Calculated properties

formula	space group	case	theory	remark	result
amorphous Si2N2O with 1.7 NH2, 3.4 OH and 3.4 NH per nm²	-	Hf atom (bonded to 4 I, and to O of the surface) of intact adsorbed HfI4, coverage 0.85 per nm²	HSE06 ΔSCF on r²SCAN+rVV10 geometries	its lab check passed, but had no case like this; one small patch, and a learned potential made the glass; the surface is metastable, as it has a lower form; its calibration, in a metal, may not carry over; a bond of the surface opens; less sure for a transition metal in a compound	E_B(Hf 4f7/2) (adsorbate-free surface E_vac = 0, calibrated to one experimental line) 21.12 eV
bare tetragonal SrTiO3(001), TiO2-ended	-	ordered monolayer of the thiol C10H5F17S (R-SH → RS* + H*, R = 1H,1H,2H,2H-perfluorodecyl, H* on a surface anion), grafting density 2.2 molecules/nm², 2 per simulation cell	rev-vdW-DF2	this kind of calculation missed its lab check; such changes were mostly too negative	ΔWF upon coating (vacuum-level offset, band bending not included) 0.61 eV
amorphous mixed oxide of indium, gallium and zinc in the atomic proportions 1:4:1	-	Ga atom (bonded to 6 O; 3.65 Å from the defect) at interstitial H (charge +1; as a hydroxyl; nearest metals Ga at 2.5 Å, Ga at 2.5 Å, Ga at 2.8 Å, Ga at 2.8 Å and In at 3.0 Å)	r²SCAN	such values missed their lab check; a learned potential made the glass; the sign means little, as η is near 1	⁷¹Ga quadrupole coupling constant (C_Q) -23.2 MHz; quadrupolar asymmetry parameter η_Q 0.92
NH₂⁻ formation from gaseous WF₅(NH₂) by electron-induced ion-pair dissociation, leaving WF₅⁺	-	-	CCSD(T)//ωB97X-D3(BJ)	not checked against measurements	thermochemical onset at 0 K 11.76 eV
Ru(0001)-(2×2) with 0.25 ML of O in hcp sites	-	C atom (bonded to 3 C and N; one of 2 alike) of intact adsorbed Mo(NtBu)2(NMe2)2, surface coverage 0.57 nm⁻²	r²SCAN on r²SCAN+rVV10 geometries	-	Bader effective charge of carbon in the ground state 0.35 e; QTAIM charge of C in the presence of the core hole, including the hole's charge -0.69 e; number of electrons gained by the adsorbate on core-hole formation from Bader analysis, which overestimates the charge transfer 0.65; full span of initial-state C 1s XPS shifts within the set of like atoms (highest − lowest) 0.25 eV
InGaZnO4	P2/m	Al on Ga's site next to interstitial F, with its cations ordered, net spin 2 μB at charge +1 and 1 μB at charge 0	HISS	the same atoms are lower as another defect; from an extrapolated curve; such barriers missed their lab check, and real ones can be far lower	classical electron trapping barrier from configuration-coordinate potential energy curves, defect charge +1 before capture 0.51 eV; electron capture barrier from Marcus theory (initial charge state +1) 0.55 eV; classical thermal barrier for hole capture from the 1D configuration-coordinate model, starting charge state 0 0.03 eV; E_b (Marcus), hole capture, q = 0 0.04 eV
monoclinic HfO2	P21/c	Al on Hf's site next to Nb on Hf's site, charge +1, spin 1/2, about C1 symmetry, nucleus: O with 1 Al at 1.84 Å and 2 Hf at 2.04 to 2.14 Å, 2.65 Å from the atom with the most spin	HSE	a lower, rearranged state exists	isotropic ¹⁷O hyperfine constant A_iso -8.26 MHz; electron–nuclear dipolar coupling constant T for ¹⁷O (A∥ = A_iso + 2T) -7.24 MHz; ¹⁷O C_Q -1.22 MHz; electric field gradient asymmetry parameter 0.42; atomic spin population (Voronoi partitioning) 0.040 electrons; net s-electron spin within the atom's projector augmented-wave sphere 0.001 electrons
copper diffusion along the Σ5 (210)[001] symmetric tilt grain boundary in fcc rhodium	-	-	r²SCAN	this method missed its lab check	E(substitutional Cu) − E(most stable Cu state there) 0.00 eV; energy of the Cu_Rh–V_Rh pair relative to the most stable Cu state there 1.14 eV; excess energy of interstitial or interstitialcy Cu over the most favorable Cu state there 0.30 eV
wurtzite gallium(III) nitride	No. 186	arsenic–boron complex (As(N)–B(Ga)), spin magnetic moments of 0 and 1 μB in charge states +2 and +1, respectively	HISS	-	configuration coordinate displacement ΔQ for the +2/+1 transition 5.09 amu^½ Å; max. atomic displacement, +2/+1 0.64 Å
wurtzite-type Al₀.₆₇Sc₀.₃₃N with yttrium substituted on 16.7% of the cation sites	-	(0001) epitaxial film, +1% biaxial strain, alloy modeled by one Al₂₄Sc₁₆Y₈N₄₈ SQS, polarization reversal of 48 formula units along the lowest path found without constraints	r²SCAN	not checked against measurements	polarization switching barrier 38.8 meV per formula unit
interstitial hydrogen in amorphous indium aluminum zinc oxide (In:Al:Zn = 3:1:2)	-	154-atom model no. 1	DD-PBE0 + transition-state theory with r²SCAN prefactors	a learned potential made the glass; the activation energy is too high, to judge by measurements on In-Ga-Zn oxides	log₁₀(D / cm² s⁻¹) in charge state +1 at 100 °C -18.5; log₁₀(D / cm² s⁻¹) in charge state +1 at 200 °C -14.9; log₁₀(D / cm² s⁻¹) in charge state +1 at 300 °C -12.5; log₁₀(D / cm² s⁻¹) in charge state +1 at 400 °C -10.8
α-cristobalite SiO₂(101) with a single-silanol density of 4.9 nm⁻²	-	band of the C-C stretch of CH bonded to two C and Ru (the lower in wavenumber of 2 such; one mode per cell) at the reacting site before the step O-Ru(C5H5)* + HCOOH → O-Ru(O2CH)* + CpH (earlier: RuCp2 binds at O-H and loses Cp as CpH), 1.6 nm² supercell	GGA-PBEsol	not checked against measurements; rough, from few k-points	IR band intensity per simulation cell (sum over both field directions parallel to the surface) 1.6 km/mol
CoCl2(10-14) with one added CoCl2 unit	-	added Co atom (originally bonded to 4 Cl) carrying 1 HCOO (the surface has 1 Cl fewer), 1.49 nm² cell	r²SCAN+rVV10	-	Bader charge q of the cobalt atom 1.22 e; total ligand charge from Bader analysis -0.70 e; outward atomic displacement of Co 0.34 Å; minimum Co-surface bond length 2.28 Å; no. of Co-surface bonds left 2
amorphous In-Ga oxide (In:Ga = 1:1)	-	O atom (of a hydroxyl; neighbours Ga at 2.10 Å (which has 5 O), In at 2.19 Å (6 O), In at 2.28 Å (6 O); H at 0.975 Å; 0.98 Å from the defect) at interstitial H (charge +1; as a hydroxyl; nearest metals In at 2.5 Å, Ga at 2.7 Å, In at 2.7 Å, In at 2.8 Å and Ga at 2.9 Å)	HSE06 ΔSCF on r²SCAN geometries	a learned potential made the glass; without the cell's charged background, about 0.2 eV higher per unit of positive charge	O 1s core-level shift (CLS) from the mean O binding energy in the pristine film 1.30 eV
gas-phase reaction SnCl(NMe2)3 → SnCl(NMe2)2 + NMe2	-	-	CCSD(T)//PBE0-D3(BJ)	not checked against measurements; the program warned about an electronic state	ΔH_diss(298 K) of the bond 240.3 kJ/mol
a single Au adatom on Mg(0001)	-	-	r²SCAN+rVV10	this method missed its lab check on metal adatoms	energy of adsorption from the free atom (negative for stable adsorption) -3.706 eV